Computed values

| compound | space group | functional | result |
|---|---|---|---|
| Mo9Si | P-1 | r²SCAN | density ρ 9.69 g/cm³; formation energy with respect to competing phases 68 meV atom⁻¹; energy of cohesion 5.60 eV/atom; electronic density of states at the Fermi level N(EF) 0.50 per eV per atom |
| BaPdSc2O6 | Cmcm | r²SCAN | density ρ 4.54 g/cm³; formation energy with respect to competing phases 78 meV atom⁻¹; energy of cohesion 5.81 eV/atom |
| Mn8Si | P21/m | r²SCAN | density ρ 6.45 g/cm³; formation energy with respect to competing phases 28 meV atom⁻¹; energy of cohesion 3.49 eV/atom; electronic density of states at the Fermi level N(EF) 0.51 per eV per atom |
| Hg6TiV2S6 | R-3 | r²SCAN | density ρ 7.55 g/cm³; energy of cohesion 3.00 eV/atom; electronic density of states at the Fermi level N(EF) 0.398 per eV per atom |
| ZnHfN | P1 | r²SCAN | density ρ 10.97 g/cm³; formation energy with respect to competing phases 51 meV atom⁻¹; energy of cohesion 5.44 eV/atom; electronic density of states at the Fermi level N(EF) 0.15 per eV per atom |
| Fe3GaO6 | Pna21 | r²SCAN | density ρ 5.27 g/cm³; formation energy with respect to competing phases 27 meV atom⁻¹; energy of cohesion 5.15 eV/atom |
| Mg4VO5 | P-3m1 | r²SCAN | density ρ 4.02 g/cm³; formation energy with respect to competing phases 58 meV atom⁻¹; energy of cohesion 5.34 eV/atom |
| LaCuSiTe4 | I222 | r2SCAN+rVV10 | density ρ 5.94 g/cm³; formation energy with respect to competing phases 79 meV atom⁻¹; energy of cohesion 4.00 eV/atom; electronic density of states at the Fermi level N(EF) 0.02 per eV per atom |